DFT results

Formula & Case & Functional & Remark & Result \\
\hline
α-cristobalite SiO$_{2}$(101) slab bearing 4.9 single silanols (≡Si-OH) per square nanometer of surface & band of the Mo-O stretch of O bonded to Mo and Si (mixed with the Si-O stretch of O bonded to Mo and Si; one mode per cell) at the reacting site before the step O-MoCl4* + AlEt3 → O-MoEtCl3* + AlEt2Cl (earlier: MoCl5 binds at O-H and loses Cl as HCl), lateral cell size 1.6 nm² & rev-vdW-DF2 & - & mean length of the stretching bonds 1.803 Å \\
bare monoclinic HfO2(001) & Si atom (bonded to 3 H and N, and to O and Hf of the surface) of intact adsorbed trisilylamine, coverage 0.95 per nm² & r²SCAN ΔSCF on r²SCAN+rVV10 geometries & its lab check passed, but had no case like this; the surface is metastable, as it has a lower form; at best metastable, as a reacted form is lower; a bond of the surface opens & core-level Si 2p3/2 binding energy (from the vacuum level of the adsorbate-free surface, calibrated to one measured line) 107.28 eV \\